kesterite Cu2ZnGeTe4 by HSE → calculated least direct gap 0.73 eV
RbNdTe2 (R-3m) by HSE (remark: 4f levels left out) → calculated least direct gap 2.69 eV